Simulation summary

Formula; Space group; Method; Remark; Energy of mixing ΔE_mix (reference states: Li2S and K2S, both in space group Fm-3m) [meV/atom]
K7LiS4; P-43m; r2SCAN meta-GGA; doubtful: it includes the strain energy of another functional's geometry; 75.31